Calculations on Cd knocked out of AlAs with PBEsol Born-Oppenheimer dynamics with relativistic knock-on kinematics yield an e-beam energy at the onset of atomic displacement of 252 keV.
Calculations on ballistically displaced Zn in GaP subjected to −2.5% strain with PBEsol Born-Oppenheimer dynamics with relativistic knock-on kinematics yield an e-beam energy at the onset of atomic displacement of 168 keV.
Calculations on ballistically displaced Hg in GaP subjected to +1% strain with VASP (LDA) yield an e-beam energy at the onset of atomic displacement of 574 keV, an E$_{FP}$ of 4.98 eV, an energy barrier to the displaced atom's return of 0.0536 eV and a defect-pair relaxation volume of -2.14 Å³.
With VASP (LDA), we obtain for ballistically displaced Sn in GaN subjected to −2% strain an e-beam energy at the onset of atomic displacement of 972 keV, an E$_{FP}$ of 14.2 eV, an energy barrier to the displaced atom's return of 0.417 eV and a defect-pair relaxation volume of 17.5 Å³.
Calculations on ballistically displaced Hg in AlAs subjected to +2.5% strain with VASP (LDA) yield an e-beam energy at the onset of atomic displacement of 465 keV, an E$_{FP}$ of 4.20 eV, an energy barrier to the displaced atom's return of 0.0591 eV and a defect-pair relaxation volume of -2.57 Å³.
Calculations on ballistically displaced Cd in GaSb subjected to −1.5% strain with PBEsol Born-Oppenheimer dynamics with relativistic knock-on kinematics yield an e-beam energy at the onset of atomic displacement of 221 keV.
With VASP (LDA), we obtain for ballistically displaced Zn in GaN subjected to +1% strain an e-beam energy at the onset of atomic displacement of 338 keV, an E$_{FP}$ of 8.06 eV, an energy barrier to the displaced atom's return of 0.603 eV and a defect-pair relaxation volume of 12.4 Å³.
Calculations on Ga knocked out of GaAs at −1% strain with PBEsol Born-Oppenheimer dynamics with relativistic knock-on kinematics yield an e-beam energy at the onset of atomic displacement of 197 keV.
With PBEsol Born-Oppenheimer dynamics with relativistic knock-on kinematics, we obtain for knock-on displacement of aluminum in AlN an e-beam energy at the onset of atomic displacement of 227 keV.
Calculations on ballistically displaced Tl in GaSb subjected to +1% strain with VASP (LDA) yield an e-beam energy at the onset of atomic displacement of 497 keV, an E$_{FP}$ of 3.10 eV, an energy barrier to the displaced atom's return of 0.472 eV and a defect-pair relaxation volume of -7.77 Å³.
With PBEsol Born-Oppenheimer dynamics with relativistic knock-on kinematics, we obtain for ballistically displaced Tl in InSb subjected to −2.5% strain an e-beam energy at the onset of atomic displacement of 415 keV.
With VASP (LDA), we obtain for ballistically displaced Sn in InP subjected to +2% strain an e-beam energy at the onset of atomic displacement of 406 keV, an E$_{FP}$ of 5.23 eV, an energy barrier to the displaced atom's return of 0.619 eV and a defect-pair relaxation volume of 0.215 Å³.
Calculations on ballistically displaced Tl in GaAs subjected to −1.7% strain with PBEsol Born-Oppenheimer dynamics with relativistic knock-on kinematics yield an e-beam energy at the onset of atomic displacement of 528 keV.